{"compound": "gaseous GeCl2(NCO)", "system": "name: dichloro(isocyanato)germanium", "method": "ωB97M-V//ωB97X-D3(BJ)", "remark": "not checked against measurements", "IP_ad [eV]": 8.33}
{"compound": "gaseous Ga(OSiMe3)", "system": "name: (trimethylsiloxo)gallium", "method": "ωB97M-V//ωB97X-D3(BJ)", "remark": "not checked against measurements", "IP_ad [eV]": 8.82}